Computed values

Within MACE-MPA-0 (machine-learned potential), orthorhombic Co2PtFe3 (space group Cmmm, orthorhombic) (remark: doubtful: it relaxed to a cell whose proportions differ from the given one's by over 8%; without LO-TO splitting) is found to have a highest optical phonon frequency at Γ of 231 1/cm.
Within GGA-PBEsol, monoclinic WLuO4 (space group P2/c, monoclinic) (at 5 GPa) (remark: without LO-TO splitting) is found to have a highest optical phonon frequency at Γ of 845 1/cm.
trigonal Al2VTi5C4 (space group P-3m1, trigonal) was studied in GGA-PBEsol (remark: without LO-TO splitting), where its highest optical phonon frequency at Γ equals 696 1/cm.
Within MACE-MPA-0 (machine-learned potential), tetragonal Mn2LuSi2 (space group I4/mmm, tetragonal) (remark: without LO-TO splitting) is found to have a highest optical phonon frequency at Γ of 367 1/cm.
hexagonal AlZnV4C2 (space group P-6m2, hexagonal) was studied in PET-OMat-S (machine-learned potential) (remark: without LO-TO splitting), where its highest optical phonon frequency at Γ equals 684 1/cm.
Within LDA, orthorhombic TaGaO4 (space group Cmmm, orthorhombic) (remark: without LO-TO splitting) is found to have a highest optical phonon frequency at Γ of 846 1/cm.
orthorhombic PdPtRhHf (space group Pmmm, orthorhombic) was studied in GGA-PBEsol (remark: without LO-TO splitting), where its highest optical phonon frequency at Γ equals 209 1/cm.
monoclinic GeSe2O6 (space group P21/c, monoclinic) (-0.5% biaxial strain in the (100) plane) was studied in r²SCAN (remark: without LO-TO splitting), where its highest optical phonon frequency at Γ equals 855 1/cm.
Within r²SCAN, monoclinic AuV2 (space group C2/m, monoclinic) (remark: without LO-TO splitting) is found to have a highest optical phonon frequency at Γ of 306 1/cm.
KLiPdCl6 (space group P312) (-2.4% biaxial strain in the (11-20) plane) was studied in r²SCAN+D3(BJ) (remark: without LO-TO splitting), where its highest optical phonon frequency at Γ equals 353 1/cm.
tetragonal Al4FeCr3 (space group P4/mmm, tetragonal) was studied in r²SCAN (remark: not the ground state; without LO-TO splitting), where its highest optical phonon frequency at Γ equals 345 1/cm.
Within MACE-MPA-0 (machine-learned potential), WV4C5 (space group P-6m2) (remark: without LO-TO splitting) is found to have a highest optical phonon frequency at Γ of 644 1/cm.
D022-Mn3Ga (space group I4/mmm) (+2% uniaxial strain along [001], other dimensions held) was studied in GGA-PBEsol (remark: without LO-TO splitting), where its highest optical phonon frequency at Γ equals 265 1/cm.
Within r²SCAN, tetragonal Ga2ScLa (space group P4/mmm, tetragonal) (remark: without LO-TO splitting) is found to have a highest optical phonon frequency at Γ of 201 1/cm.
Within r²SCAN, rhombohedral ZnCd2BeTe4 (space group R3m, rhombohedral) (+3% biaxial strain in the (0001) plane, other dimensions held) (remark: without LO-TO splitting) is found to have a highest optical phonon frequency at Γ of 448 1/cm.
Within MACE-MPA-0 (machine-learned potential), tetragonal MgGeP2 (space group I-42d, tetragonal) (at 1.5 GPa) (remark: without LO-TO splitting) is found to have a highest optical phonon frequency at Γ of 356 1/cm.
rhombohedral As4Se3 (space group R-3m, rhombohedral) (at 3 GPa) was studied in r²SCAN+D3(BJ) (remark: without LO-TO splitting), where its highest optical phonon frequency at Γ equals 281 1/cm.
Within HISS+SOC, cubic PoO2 (space group Fm-3m, cubic) (+3% biaxial strain in the (001) plane) (remark: without LO-TO splitting) is found to have a highest optical phonon frequency at Γ of 493 1/cm.
tetragonal PbCsBr3 (space group I4/mcm, tetragonal) (+1.6% biaxial strain in the (110) plane, other dimensions held) was studied in GGA-PBEsol (remark: without LO-TO splitting), where its highest optical phonon frequency at Γ equals 149 1/cm.
Within MACE-MPA-0+D3(BJ) (machine-learned potential), orthorhombic Al2InB2N5 (space group Imm2, orthorhombic) (-1.5% uniaxial strain along [001]) (remark: without LO-TO splitting) is found to have a highest optical phonon frequency at Γ of 893 1/cm.
orthorhombic Ga5ZnNb2 (space group Cmmm, orthorhombic) was studied in GGA-PBEsol (remark: without LO-TO splitting), where its highest optical phonon frequency at Γ equals 269 1/cm.
orthorhombic Mg2BaAs2 (space group Fddd, orthorhombic) was studied in GGA-PBEsol (remark: without LO-TO splitting), where its highest optical phonon frequency at Γ equals 315 1/cm.
Within PET-MAD-S 1.6 (machine-learned potential), tetragonal AlZnPdRh (space group P4mm, tetragonal) (+3% uniaxial strain along [110], other dimensions held) (remark: without LO-TO splitting) is found to have a highest optical phonon frequency at Γ of 316 1/cm.
tetragonal InAg2Au (space group I4/mmm, tetragonal) was studied in GGA-PBEsol (remark: without LO-TO splitting), where its highest optical phonon frequency at Γ equals 153 1/cm.